Computed values

Within r²SCAN, CoRuRh2 (Pmmm) is found to have a cell volume per atom of 13.1 Å^3/atom. Within r²SCAN+rVV10, monoclinic Y$_6$Se$_5$ (#12) is found to have a bulk modulus B$_0$ of 78 GPa.